Q: What does GGA-PBEsol give for trigonal BaAg2S2 [P-3m1, #164]?
A: The incompressibility is 62 GPa.

Task: estimate the MACE-MPA-0 (machine-learned potential) result for orthorhombic RuMoSi4 [Cmme, #67].
Answer: incompressibility 209 GPa

Task: estimate the SevenNet-l3i5 (machine-learned potential) result for monoclinic Pb3ZrNb2O9 [Pm, #6].
Answer: incompressibility 115 GPa

Q: What does EAM (force field) give for Fe2CoPt [R3m]?
A: The incompressibility is 155 GPa.